DFT results

## TiAg in R-3m
PBEsol+DMFT results
largest screened d-shell local moment in the paramagnetic phase: 0.369 μB
largest instantaneous d-shell magnetic moment: 1.736 μB
quasiparticle mass enhancement: 1.298

## cubic Sr2LuFeO6 (strontium lutetium iron oxide) in Fm-3m, no. 225, -1% (001) biaxial strain
PBEsol+DMFT results
remark: not the ground state
largest screened d-shell local moment in the paramagnetic phase: 2.883 μB
largest instantaneous d-shell magnetic moment: 3.144 μB

## hexagonal V2MoSe6 (vanadium molybdenum selenide) in P-6m2, no. 187
PBEsol+DMFT results
largest screened d-shell local moment in the paramagnetic phase: 0.590 μB
largest instantaneous d-shell magnetic moment: 1.865 μB
quasiparticle mass enhancement: 1.629

## hexagonal Cr4AlN3 (chromium aluminum nitride) in P6_3/mmc, no. 194, in the Ti4AlN3 lattice
PBEsol+DMFT results
largest screened d-shell local moment in the paramagnetic phase: 2.900 μB
largest instantaneous d-shell magnetic moment: 3.144 μB

## tetragonal HfVO4 (hafnium vanadium oxide) in P-42_1m, no. 113, in the HfNbO4 lattice
PBEsol+DMFT results
largest screened d-shell local moment in the paramagnetic phase: 0.956 μB
largest instantaneous d-shell magnetic moment: 1.548 μB

## ScTaRuIn in P4mm
PBEsol+DMFT results
largest screened d-shell local moment in the paramagnetic phase: 0.074 μB
largest instantaneous d-shell magnetic moment: 1.487 μB
quasiparticle mass enhancement: 1.028

## MoB3 in R-3m
PBEsol+DMFT results
largest screened d-shell local moment in the paramagnetic phase: 0.069 μB
largest instantaneous d-shell magnetic moment: 1.715 μB
quasiparticle mass enhancement: 1.064

## orthorhombic Ca2 La1 Pd1 Pt2 Sn3 in Amm2, no. 38
PBEsol+DMFT results
largest screened d-shell local moment in the paramagnetic phase: 0.013 μB
largest instantaneous d-shell magnetic moment: 0.706 μB
quasiparticle mass enhancement: 1.002

## Ru7Ag in Fmm2
PBEsol+DMFT results
largest screened d-shell local moment in the paramagnetic phase: 0.166 μB
largest instantaneous d-shell magnetic moment: 1.592 μB
quasiparticle mass enhancement: 1.218

## orthorhombic intermetallic ZrCoNiZn in F222, no. 22
PBEsol+DMFT results
largest screened d-shell local moment in the paramagnetic phase: 0.274 μB
largest instantaneous d-shell magnetic moment: 1.421 μB
quasiparticle mass enhancement: 1.357

## orthorhombic Ge1 Ru4 Si1 in Pmn2_1, no. 31
PBEsol+DMFT results
largest screened d-shell local moment in the paramagnetic phase: 0.134 μB
largest instantaneous d-shell magnetic moment: 1.522 μB
quasiparticle mass enhancement: 1.197

## Mn2Fe5Pd in Imm2
PBEsol+DMFT results
remark: not the ground state
largest screened d-shell local moment in the paramagnetic phase: 1.453 μB
largest instantaneous d-shell magnetic moment: 2.243 μB
quasiparticle mass enhancement: 2.018

## orthorhombic Au4 Ge2 Mn1 Ni1 S8 in Amm2, no. 38
PBEsol+DMFT results
largest screened d-shell local moment in the paramagnetic phase: 4.395 μB
largest instantaneous d-shell magnetic moment: 4.449 μB

## monoclinic intermetallic Sc3Zr2Co2 in C2/m, no. 12, under an applied pressure of 12 GPa
PBEsol+DMFT results
largest screened d-shell local moment in the paramagnetic phase: 0.104 μB
largest instantaneous d-shell magnetic moment: 1.394 μB
quasiparticle mass enhancement: 1.067

## tetragonal intermetallic PtPd2Tl in P4/mmm, no. 123
PBEsol+DMFT results
largest screened d-shell local moment in the paramagnetic phase: 0.039 μB
largest instantaneous d-shell magnetic moment: 0.713 μB
quasiparticle mass enhancement: 1.036

## orthorhombic intermetallic Co3Al5 in Cmmm, no. 65
PBEsol+DMFT results
largest screened d-shell local moment in the paramagnetic phase: 0.213 μB
largest instantaneous d-shell magnetic moment: 1.344 μB
quasiparticle mass enhancement: 1.448

## W2Mo in Cmcm
PBEsol+DMFT results
largest screened d-shell local moment in the paramagnetic phase: 0.071 μB
largest instantaneous d-shell magnetic moment: 1.715 μB
quasiparticle mass enhancement: 1.033

## PdIn2Br4Cl2 in I4/mmm, -1.5% uniaxial strain along [001]
PBEsol+DMFT results
largest screened d-shell local moment in the paramagnetic phase: 0.029 μB
largest instantaneous d-shell magnetic moment: 1.021 μB
quasiparticle mass enhancement: 1.019

## Ni3Fe in P63/mmc
PBEsol+DMFT results
largest screened d-shell local moment in the paramagnetic phase: 2.464 μB
largest instantaneous d-shell magnetic moment: 2.713 μB

## monoclinic Ca2ScMoO6 (calcium scandium molybdenum oxide) in C2/m, no. 12
PBEsol+DMFT results
largest screened d-shell local moment in the paramagnetic phase: 0.705 μB
largest instantaneous d-shell magnetic moment: 1.635 μB
quasiparticle mass enhancement: 1.860

## tetragonal intermetallic CoNiAgAl3 in I4/mmm, no. 139, ordering with I4/mmm symmetry, 100% of pairs unlike
PBEsol+DMFT results
largest screened d-shell local moment in the paramagnetic phase: 0.292 μB
largest instantaneous d-shell magnetic moment: 1.320 μB
quasiparticle mass enhancement: 1.356

## FeCoNi2 in Imm2
PBEsol+DMFT results
largest screened d-shell local moment in the paramagnetic phase: 2.059 μB
largest instantaneous d-shell magnetic moment: 2.490 μB

## MnNiSn in Cmcm
PBEsol+DMFT results
largest screened d-shell local moment in the paramagnetic phase: 3.407 μB
largest instantaneous d-shell magnetic moment: 3.574 μB

## monoclinic intermetallic Co2Pd2Ni3 in C2/m, no. 12
PBEsol+DMFT results
largest screened d-shell local moment in the paramagnetic phase: 1.511 μB
largest instantaneous d-shell magnetic moment: 1.846 μB
quasiparticle mass enhancement: 3.545